Calculated properties

| compound | space group | theory | ΔH_f [eV per atom] |
|---|---|---|---|
| CuCo | P-6m2, no. 187 | PET-OMat-S (machine-learned potential) | 0.15 |